hexagonal wurtzite AlN with a cation-site Hf fraction of 2.08% and an anion-site C fraction of 2.08%, no applied stress, one quasirandom Al47HfCN47 supercell, single-domain homogeneous reversal by way of the h-BN-type structure by r2SCAN+rVV10 (remark: not checked against measurements) => energy barrier for polarization reversal 216.0 meV per formula unit, energy of the switched state relative to the initial state, with the dopant sites unchanged 3.7 meV per formula unit, P_sp (half the switching charge along c) 132.3 μC cm⁻²
wurtzite-structure ZnO with 8.33% of its cation sites occupied by Be, 0% biaxially strained (0001) film, disorder represented by a single Zn44Be4O48 SQS, concerted polarization flip through the flat-layered hexagonal structure by HSE06 on r2SCAN+rVV10 geometries (remark: not checked against measurements) => energy barrier for polarization reversal 264.1 meV per formula unit
polar orthorhombic (Pca21) HfO2 with Ca on 3.12% of the cation sites and Nb on 6.25% of the cation sites, stress-free, one quasi-random Hf29Nb2CaO64 cell, uniform polarization reversal with the polar and spacer layers swapping roles by PBEsol (remark: not checked against measurements; another path to the same state is lower) => energy barrier for polarization reversal 80.5 meV per formula unit
Pca2₁ Hf0.5Zr0.5O2 with 12.5% Ho on cation sites, compensated by vacancies on 3.12% of O sites, zero stress, single Hf14Zr14Ho4O62 SQS, homogeneous polarization switching via Pbcm, O ions crossing the cation planes by HSE06 on r2SCAN+rVV10 geometries (remark: not checked against measurements) => energy barrier for polarization reversal 191.2 meV per formula unit
wurtzite ZnO co-doped with Na (16.7% of cation sites) and Ga (16.7% of cation sites), no applied stress, one quasirandom Zn32Na8Ga8O48 supercell, single-domain homogeneous reversal by way of the h-BN-type structure by r2SCAN (remark: not checked against measurements) => energy barrier for polarization reversal 74.2 meV per formula unit, energy of the switched state relative to the initial state, with the dopant sites unchanged -4.0 meV per formula unit, P_sp (half the switching charge along c) 81.7 μC cm⁻²
Pca2₁ Hf0.5Zr0.5O2 with 12.5% La on cation sites, compensated by vacancies on 3.12% of O sites, (111) thin film, 0% epitaxial strain, one Hf14Zr14La4O62 SQS supercell, lowest unconstrained path found for ferroelectric switching of 32 f.u. by HSE06 on r2SCAN+rVV10 geometries (remark: not checked against measurements; the saddle is unconfirmed; may be too low) => energy barrier for polarization reversal 64.5 meV per formula unit
polar orthorhombic (Pca21) ZrO2, (011)-oriented film under -1% epitaxial (biaxial) strain, coherent polarization switching through the tetragonal phase by HSE06 on r2SCAN+rVV10 geometries (remark: not checked against measurements) => energy barrier for polarization reversal 39.2 meV per formula unit
Pca2₁ HfO2 with 6.25% Ba on cation sites, compensated by vacancies on 3.12% of O sites, (001) thin film, 0% epitaxial strain, one Hf30Ba2O62 SQS supercell, lowest unconstrained path found for ferroelectric switching of 32 f.u. by PBEsol (remark: not checked against measurements) => energy barrier for polarization reversal 26.4 meV per formula unit
C-substituted o-Hf0.5Zr0.5O2 (Pca2₁, polar) with C on 1.56% of anion sites and compensating vacancies on 1.56% of O sites, fully relaxed, one Hf16Zr16CO62 SQS, lowest unconstrained polarization switching pathway found for 32 f.u. by PBEsol (remark: not checked against measurements) => energy barrier for polarization reversal 28.4 meV per formula unit
wurtzite ZnO co-doped with Na (8.33% of cation sites) and Sc (8.33% of cation sites), no applied stress, one quasirandom Zn40Na4Sc4O48 supercell, single-domain homogeneous reversal by way of the h-BN-type structure by r2SCAN+rVV10 (remark: not checked against measurements) => energy barrier for polarization reversal 48.7 meV per formula unit, energy of the switched state relative to the initial state, with the dopant sites unchanged 8.9 meV per formula unit, P_sp (half the switching charge along c) 75.7 μC cm⁻²
polar Pca2₁ HfO2 with cation-site Sc and anion-site H fractions of 3.12% and 1.56% respectively, zero stress, single Hf31ScO63H SQS, homogeneous polarization switching via Pbcm, O ions crossing the cation planes by PBEsol (remark: not checked against measurements) => energy barrier for polarization reversal 165.0 meV per formula unit, energy of the switched state relative to the initial state, with the dopant sites unchanged -0.1 meV per formula unit, P_sp (half the switching charge along c) 67.1 μC cm⁻²
wurtzite Zn0.67Mg0.33O with aluminum substituted on 12.5% of cation sites and a compensating cation-vacancy concentration of 6.25% of cation sites, fully relaxed, one Zn23Mg16Al6O48 SQS, lowest unconstrained polarization switching pathway found for 48 f.u. by r2SCAN (remark: not checked against measurements) => energy barrier for polarization reversal 24.4 meV per formula unit
Hf0.5Zr0.5O2 (polar orthorhombic, No. 29) doped with La and W on 12.5% and 6.25% of the cation sites respectively, fully relaxed, one Hf13Zr13La4W2O64 SQS, lowest unconstrained polarization switching pathway found for 32 f.u. by PBEsol (remark: not checked against measurements; the path passes a structure below both polar states) => energy barrier for polarization reversal 5.2 meV per formula unit
HfO2 (polar orthorhombic, No. 29) doped with Sc and W on 6.25% and 3.12% of the cation sites respectively, fully relaxed, one Hf29Sc2WO64 SQS, lowest unconstrained polarization switching pathway found for 32 f.u. by r2SCAN (remark: not checked against measurements) => energy barrier for polarization reversal 62.6 meV per formula unit
wurtzite Al0.75Sc0.25N co-doped with Zn (4.17% of cation sites) and Zr (4.17% of cation sites), no applied stress, one quasirandom Al32Sc12Zr2Zn2N48 supercell, single-domain homogeneous reversal by way of the h-BN-type structure by LDA (remark: not checked against measurements) => energy barrier for polarization reversal 64.9 meV per formula unit, energy of the switched state relative to the initial state, with the dopant sites unchanged 9.7 meV per formula unit, P_sp (half the switching charge along c) 111.8 μC cm⁻²
Pca2₁ HfO2 with 12.5% Y on cation sites, compensated by vacancies on 3.12% of O sites, film orientation (001), biaxial strain 0%, one Hf28Y4O62 SQS, switching path: uniform, via Pbcm, oxygen through the cation planes by LDA (remark: not checked against measurements) => energy barrier for polarization reversal 179.7 meV per formula unit, energy of the switched state relative to the initial state, with the dopant sites unchanged 20.5 meV per formula unit, P_sp (half the switching charge along c) 70.7 μC cm⁻²
wurtzite GaN co-doped with Mg (16.7% of cation sites) and Zr (16.7% of cation sites), (0001) thin film, 0% epitaxial strain, one Ga32Mg8Zr8N48 SQS supercell, lowest unconstrained path found for ferroelectric switching of 48 f.u. by r2SCAN (remark: not checked against measurements) => energy barrier for polarization reversal 86.0 meV per formula unit
polar orthorhombic (Pca21) ZrO2 with Zn on 3.12% of the cation sites and compensating vacancies on 1.56% of the O sites, (001) film at 0% biaxial strain, one quasi-random Zr31ZnO63 cell, uniform polarization reversal with the polar and spacer layers swapping roles by r2SCAN (remark: not checked against measurements) => energy barrier for polarization reversal 36.0 meV per formula unit, energy of the switched state relative to the initial state, with the dopant sites unchanged 17.8 meV per formula unit, P_sp (half the switching charge along c) 47.2 μC cm⁻²
polar orthorhombic (Pca21) ZrO2 with Er on 6.25% of the cation sites and compensating vacancies on 1.56% of the O sites, (111) film at -2% biaxial strain, one quasi-random Zr30Er2O63 cell, uniform polarization reversal with oxygen crossing the cation planes, through Pbcm by LDA (remark: not checked against measurements) => energy barrier for polarization reversal 121.4 meV per formula unit, energy of the switched state relative to the initial state, with the dopant sites unchanged 6.7 meV per formula unit, P_sp (half the switching charge along c) 66.7 μC cm⁻²
ZrO2 (polar orthorhombic, No. 29) doped with Ca and W on 6.25% and 6.25% of the cation sites respectively, fully relaxed, one Zr28Ca2W2O64 SQS, lowest unconstrained polarization switching pathway found for 32 f.u. by LDA (remark: not checked against measurements) => energy barrier for polarization reversal 16.9 meV per formula unit
wurtzite AlN doped with O (6.25% of anion sites), charge-compensated by cation vacancies (2.08% of cation sites), (0001) film at +1% biaxial strain, Al47N45O3 cell, lowest unconstrained path found for polarization reversal in 48 formula units by LDA (remark: not checked against measurements) => energy barrier for polarization reversal 80.3 meV per formula unit
Pca2₁ HfO2 with 6.25% Mg on cation sites, compensated by vacancies on 3.12% of O sites, film orientation (111), biaxial strain 0%, one Hf30Mg2O62 SQS, switching path: uniform, via Pbcm, oxygen through the cation planes by PBEsol (remark: not checked against measurements) => energy barrier for polarization reversal 169.4 meV per formula unit, energy of the switched state relative to the initial state, with the dopant sites unchanged 17.6 meV per formula unit, P_sp (half the switching charge along c) 68.9 μC cm⁻²
Pca2₁ HfO2 with 6.25% Tm on cation sites, compensated by vacancies on 1.56% of O sites, zero stress, single Hf30Tm2O63 SQS, homogeneous polarization switching via Pbcm, O ions crossing the cation planes by r2SCAN (remark: not checked against measurements) => energy barrier for polarization reversal 178.1 meV per formula unit, energy of the switched state relative to the initial state, with the dopant sites unchanged 2.9 meV per formula unit, P_sp (half the switching charge along c) 68.4 μC cm⁻²
Pca2₁ ZrO2 with 3.12% Be on cation sites, compensated by vacancies on 1.56% of O sites, (001) thin film, 0% epitaxial strain, one Zr31BeO63 SQS supercell, lowest unconstrained path found for ferroelectric switching of 32 f.u. by LDA (remark: not checked against measurements) => energy barrier for polarization reversal 15.2 meV per formula unit